r2SCAN+rVV10 predicts that Re2PI3 (P2_1, no. 4) has a crystallographic density Dx of 6.63 g cm⁻³, a decomposition energy (negative if stable) of 203 meV/atom and a cohesive energy of 3.96 eV/atom.
r2SCAN predicts that B2 AlIr (Pm-3m, no. 221) has a crystallographic density Dx of 13.58 g cm⁻³, a decomposition energy (negative if stable) of -132 meV/atom, a cohesive energy of 6.40 eV/atom and a D(EF) of 0.18 per eV per atom. Experimentally, it has a density of 13.709 g/cm³ (X-ray).
r2SCAN gives tetragonal Pt2Si a crystallographic density Dx of 14.99 g cm⁻³, a cohesive energy of 6.11 eV/atom and a D(EF) of 0.235 per eV per atom. Measurements on it find a density of 15.196 g/cm³ (α, ZrH2 type, at 34 at.% Si, X-ray density).
r2SCAN predicts that ZnBa2Sb2 (Ibam, no. 72) has a crystallographic density Dx of 5.36 g cm⁻³, a decomposition energy (negative if stable) of -64 meV/atom and a cohesive energy of 3.21 eV/atom.
r2SCAN gives Mg4B6O13 (I-43m, no. 217) a crystallographic density Dx of 2.94 g cm⁻³, a decomposition energy (negative if stable) of 12 meV/atom and a cohesive energy of 6.29 eV/atom.
r2SCAN+rVV10 gives HfTeO4 (Pca2_1, no. 29) a crystallographic density Dx of 8.32 g cm⁻³, a decomposition energy (negative if stable) of 51 meV/atom and a cohesive energy of 5.89 eV/atom.
r2SCAN+rVV10 gives PbCaCl6 (P312, no. 149) a crystallographic density Dx of 3.24 g cm⁻³, a decomposition energy (negative if stable) of 67 meV/atom and a cohesive energy of 3.24 eV/atom.
r2SCAN predicts that SnCdP2S6 (P-31c, no. 163) has a crystallographic density Dx of 3.29 g cm⁻³, a decomposition energy (negative if stable) of 39 meV/atom and a cohesive energy of 3.32 eV/atom.